Calculated properties

Calculations on As4Ga2Sr3 (space group C2/c) with AMSET (on r²SCAN's bands) yield a photodiode electron mobility μn of 70.1 cm2/V·s and a hole drift mobility in the photodiode of 77.6 cm2/V·s.
With AMSET (on r²SCAN's bands), we obtain for CsO3Pa (space group Pm-3m) (wavelength: 266, thickness: 1000, diameter: 30, bias: 2, gap: G0W0, bands: semilocal) a photodiode electron mobility μn of 2.0 cm2/V·s and a hole drift mobility in the photodiode of 64.1 cm2/V·s.